First-principles data

When the (110) Te surface (C2/m) (Te termination above Te and Te and, on the other side, Te termination above Te) is calculated with r2SCAN+rVV10, the mean surface stress (fxx + fyy)/2 (tension positive) is 0.1 N/m. When the (011̄) C₁₀H₁₂CdN₄O₄ surface (P1̄) (H termination above H (out of CONH), C, H, CO (out of C₃O), O (out of CONH), H, Cd and N and, on the other side, H termination above N, H, H, CNH (out of CONH), C, H, 2 C (out of C₃O), 2 H, C₃O, CON (out of CONH), H and N) is calculated with r2SCAN+rVV10, the mean surface stress (fxx + fyy)/2 (tension positive) is 0.1 N/m. When the (103) BaFe₂O₅Y surface (P4/mmm) (0.5 O (out of YO) termination above O, Ba and Fe and, on the other side, O termination above Fe, O, YO₀.₅ (out of YO) and O) is calculated with r2SCAN+U, the mean surface stress (fxx + fyy)/2 (tension positive) is 1.3 N/m. When the (100) GeHgSe surface (C2/m) (Hg termination above Hg and, on the other side, Ge termination above Se) is calculated with r2SCAN+rVV10, the mean surface stress (fxx + fyy)/2 (tension positive) is -0.1 N/m. We ran r2SCAN on the (331) surface of Cu3AsO4 (P-43m) (ending in O over O, 2 Cu (out of Cu3As) and O and, on the other side, ending in CuAs (out of Cu3As) over 2 O and Cu3As) and found that its mean surface stress (fxx + fyy)/2 (tension positive) is 1.4 N/m. We ran r2SCAN on the (100) BiCs₂F₆Rb surface (Fm3̄m) (RbBiF₄ termination above F and, on the other side, F termination above 2 Cs) and found that its mean surface stress (fxx + fyy)/2 (tension positive) is 0.5 N/m. When the (21-31) surface of B13N2 (R-3m) (ending in 2 B over B and, on the other side, ending in 2 B over 2 B and B) is calculated with r2SCAN, the mean surface stress (fxx + fyy)/2 (tension positive) is 2.5 N/m. We ran r2SCAN on the (110) O₃PbZr surface (I4/mcm) (O termination above Zr₂O₂ and, on the other side, Pb₂O₂ termination above O) and found that its mean surface stress (fxx + fyy)/2 (tension positive) is 0.6 N/m. We ran r2SCAN on the (111) CuN₆O₁₂PbTl₂ surface (Fmmm) (3 O termination above 2 N and, on the other side, Cu termination above 3 O) and found that its mean surface stress (fxx + fyy)/2 (tension positive) is 0.0 N/m. When the (100) surface of Ti4O3N (Pm-3m) (ending in Ti2O2 over Ti2ON and, on the other side, ending in Ti2ON over Ti2O2) is calculated with r2SCAN, the mean surface stress (fxx + fyy)/2 (tension positive) is 7.1 N/m. We ran r2SCAN on the (0001) surface of Ge2TeSe (R-3m) (ending in half a plane of Ge over Se and, on the other side, ending in half a plane of Ge over Te) and found that its mean surface stress (fxx + fyy)/2 (tension positive) is -0.1 N/m. When the (101) Cu₃NbO₄ surface (I4̄2m) (half a plane of Cu termination above O) is calculated with r2SCAN, the mean surface stress (fxx + fyy)/2 (tension positive) is -0.7 N/m. When the (20-21) surface of Yb4Mg3H14 (P-62m) (ending in 4 H (out of 5 H) over H and, on the other side, ending in H (out of 5 H) over H) is calculated with r2SCAN, the mean surface stress (fxx + fyy)/2 (tension positive) is 1.0 N/m. We ran r2SCAN on the (211) O₅Ta₂ surface (Pmma) (half a plane of O termination above half a plane of O, half a plane of O and O) and found that its mean surface stress (fxx + fyy)/2 (tension positive) is 1.9 N/m. When the (101) surface of Cu3PO4 (I-42m) (ending in O over Cu and, on the other side, ending in Cu over O) is calculated with r2SCAN, the mean surface stress (fxx + fyy)/2 (tension positive) is -1.5 N/m. We ran r2SCAN on the (111) Lu₂O₇Ta₂ surface (Fd3̄m) (3 O termination above LuTa₃ and, on the other side, 3 O termination above O) and found that its mean surface stress (fxx + fyy)/2 (tension positive) is 3.0 N/m.